DFT results

A neutral Ni vacancy in La2Ni2In [P4/mbm] (30-atom cell) was studied in PBEsol, where its mean density of states in a window of roughly ±0.4 eV centred on EF equals 0.744 states/eV per atom.

Within PBE, a neutral C vacancy (site 3 of 4) in SnSi5C4Ge2 [#156] (supercell of 36 atoms) is found to have a mean density of states in a window of roughly ±0.4 eV centred on EF of 0.189 states/eV per atom.

Within PW91, Hf3TaSe7Te [P3m1] is found to have a mean density of states in a window of roughly ±0.4 eV centred on EF of 0.287 states/eV per atom.

Within LDA, neutral interstitial W in NbWS3Se [#156] (biaxially strained by +2% in the (0001) plane, cell of 24 atoms) (remark: doubtful: the cells may differ in a second way, such as a distortion that only some of them made, so their differences needn't come from the stated change) is found to have a mean density of states in a window of roughly ±0.4 eV centred on EF of 0.362 states/eV per atom.

Within PBE+D2, Cd4Mg2S3Se3 [#164] (remark: doubtful) is found to have a mean density of states in a window of roughly ±0.4 eV centred on EF of 0.082 states/eV per atom.

SrHfNi2Sb2 [#160] was studied in PBE, where its mean density of states in a window of roughly ±0.4 eV centred on EF equals 0.236 states/eV per atom.

A neutral W-on-Si antisite in tetragonal WSi2 [I4/mmm] (under -0.5% of biaxial strain in the (001) plane, 27-atom cell) was studied in LDA (remark: doubtful), where its mean density of states in a window of roughly ±0.4 eV centred on EF equals 0.323 states/eV per atom.

A substitutional Ag impurity in face-centered cubic platinum (substitution level 1/27) was studied in PBEsol, where its mean density of states in a window of roughly ±0.4 eV centred on EF equals 1.444 states/eV per atom.

Zr at the W position (site 1 of 4) in W2MoN3 [#156] (6.25% Zr substitution) was studied in r²SCAN, where its mean density of states in a window of roughly ±0.4 eV centred on EF equals 0.612 states/eV per atom.

Within PBEsol, Al at the Ni position in LuNi2B2C (lutetium nickel borocarbide) [#139] (25% Al substitution) is found to have a mean density of states in a window of roughly ±0.4 eV centred on EF of 0.352 states/eV per atom.

Within LDA, a neutral Sn vacancy in GeSi2C2Sn [#119] (supercell of 30 atoms) is found to have a mean density of states in a window of roughly ±0.4 eV centred on EF of 0.224 states/eV per atom.

Within r²SCAN, a neutral Sb vacancy in ThSbSe [#129] (supercell of 24 atoms) is found to have a mean density of states in a window of roughly ±0.4 eV centred on EF of 0.496 states/eV per atom.

Ge at the Si position (next to 2 Pd, 5 Si, 2 Ti and 3 Zr) in Zr2TiPdSi4 [#6] (6.25% Ge substitution) was studied in AM05, where its mean density of states in a window of roughly ±0.4 eV centred on EF equals 0.454 states/eV per atom.

A neutral As-on-Pt antisite defect in PtAs2 (platinum diarsenide) [#164] (supercell of 27 atoms) was studied in r2SCAN+rVV10, where its mean density of states in a window of roughly ±0.4 eV centred on EF equals 0.422 states/eV per atom.

Neutral H in an interstitial position in ZrTa2C3 [#164] (supercell of 36 atoms) was studied in AM05, where its mean density of states in a window of roughly ±0.4 eV centred on EF equals 0.279 states/eV per atom.

Within PBEsol, a neutral In-on-P antisite defect (next to 6 In) in In2AlP3 [#164] (supercell of 24 atoms) is found to have a mean density of states in a window of roughly ±0.4 eV centred on EF of 0.332 states/eV per atom.

A sheet of Mo3WTe8 was studied in rSCAN, where its mean density of states in a window of roughly ±0.4 eV centred on EF equals 0.221 states/eV per atom.

Within r²SCAN, TiVSi4 [#13] is found to have a mean density of states in a window of roughly ±0.4 eV centred on EF of 0.361 states/eV per atom.

Within vdW-DF-cx, vanadium at the Ti position (next to 3 C and 3 N) in Ti2HfCN2 [#156] (25% V substitution) is found to have a mean density of states in a window of roughly ±0.4 eV centred on EF of 0.399 states/eV per atom.

A substitutional In impurity in beta-tin silicon [#141] (6.25% In substitution) was studied in PBE+D2 (remark: doubtful: it relaxed to a cell whose proportions differ from the given one's by over 8%), where its mean density of states in a window of roughly ±0.4 eV centred on EF equals 0.285 states/eV per atom.

Ta2WCN2 [Pm] was studied in PBE, where its mean density of states in a window of roughly ±0.4 eV centred on EF equals 0.100 states/eV per atom.

Within r²SCAN, Ba2Ti2S5O [#139] is found to have a mean density of states in a window of roughly ±0.4 eV centred on EF of 0.204 states/eV per atom.

HfZrSe2Te2 [#164] was studied in vdW-DF (remark: doubtful), where its mean density of states in a window of roughly ±0.4 eV centred on EF equals 0.255 states/eV per atom.

A neutral Sn vacancy in NiAs-type SnCu (supercell of 32 atoms) was studied in r²SCAN, where its mean density of states in a window of roughly ±0.4 eV centred on EF equals 0.326 states/eV per atom.

Within PBE, W4Al4Bi3Sb [#44] is found to have a mean density of states in a window of roughly ±0.4 eV centred on EF of 0.310 states/eV per atom and an energy relative to the composition-weighted average of WAlBi and WAlSb in their I4mm forms of 7.574 meV/atom.

Within PBE, TiCd [P4/nmm] is found to have a mean density of states in a window of roughly ±0.4 eV centred on EF of 0.653 states/eV per atom.

Within SCAN, Ba substituting for Rb in Rb2Hg7 [P-3m1] (25% Ba) is found to have a mean density of states in a window of roughly ±0.4 eV centred on EF of 0.398 states/eV per atom.

Within SCAN, a neutral Al vacancy (5-fold site) in BaAl4 [I4/mmm] (under +1.5% of biaxial strain in the (001) plane, 25-atom cell) is found to have a mean density of states in a window of roughly ±0.4 eV centred on EF of 0.316 states/eV per atom.

In4GaTe5 [#166] was studied in PBE, where its mean density of states in a window of roughly ±0.4 eV centred on EF equals 0.451 states/eV per atom.

Within PBE, HfN (hafnium mononitride) [#194] (at a (0001) biaxial strain of -3%) is found to have a mean density of states in a window of roughly ±0.4 eV centred on EF of 0.275 states/eV per atom.

A neutral C vacancy in TaNbC [#156] (supercell of 27 atoms) was studied in PBE, where its mean density of states in a window of roughly ±0.4 eV centred on EF equals 0.502 states/eV per atom.

Within PBEsol, a neutral Hf vacancy in a sheet of HfTaS2Te2 (supercell of 36 atoms) is found to have a mean density of states in a window of roughly ±0.4 eV centred on EF of 0.427 states/eV per atom.